Y6RuSb2 [P-62m] was studied in PET-MAD-S 1.6 (machine-learned potential), where its lowest optical phonon frequency at Γ (imaginary shown as negative) equals 63.04 1/cm.

Within DFT (PBEsol), orthorhombic CaZnSn [Pnma, no. 62] is found to have a lowest optical phonon frequency at Γ (imaginary shown as negative) of 65.81 1/cm.

monoclinic Mo$_3$S$_2$SeTe$_3$ [Cm, no. 8] was studied in rVV10, where its lowest optical phonon frequency at Γ (imaginary shown as negative) equals 77.07 1/cm.

tetragonal Ti$_2$MoGa$_2$ [P4/mbm, no. 127] was studied in DFT (PBEsol), where its lowest optical phonon frequency at Γ (imaginary shown as negative) equals 75.86 1/cm.

monoclinic Sc$_6$ZnSe$_5$ [C2/m, no. 12] was studied in PET-OMat-S (machine-learned potential), where its lowest optical phonon frequency at Γ (imaginary shown as negative) equals 94.57 1/cm.

trigonal AgInSe$_2$ [P3m1, no. 156] was studied in DFT (PBEsol), where its lowest optical phonon frequency at Γ (imaginary shown as negative) equals 26.21 1/cm.

Within PET-OMAD-S (machine-learned potential), tetragonal MgTiAu$_4$ [P4/mmm, no. 123] is found to have a lowest optical phonon frequency at Γ (imaginary shown as negative) of 62.97 1/cm.

rhombohedral Ir$_3$Co$_4$ [R$\bar{3}$m, no. 166] was studied in SevenNet-l3i5 (machine-learned potential), where its lowest optical phonon frequency at Γ (imaginary shown as negative) equals 46.30 1/cm.